| Compound | Symmetry | Case | Theory | Result |
|---|---|---|---|---|
| rhombohedral Ag24S8ClF7 | R3, No. 146 | - | HSE06 hybrid DFT | calculated direct gap Eg^dir 1.76 eV |
| tetragonal Pt3V2 | I4/mmm, No. 139 | (001) facet | r2SCAN meta-GGA | WF 4.72 eV |